1. fluorinated monoclinic HfO2(-111), with 18.3 F per nm², surface Hf atom (bonded to 5 F and 2 O, and to N of the adsorbate; 1.0 Å below the adsorbate-free surface's top heavy atom) beside intact adsorbed Hf(NMe2)4, coverage 0.76 per nm²: HSE06 ΔSCF on r2SCAN+rVV10 geometries (remark: its lab check passed, but had no case like this; the surface is metastable, as it has a lower form; a bond of the surface opens; less sure, as electrons probably drifted into a level that the hole pulls down; less sure for a transition metal in a compound) XPS chemical shift of Hf 4f7/2 from the substrate component 1.49 eV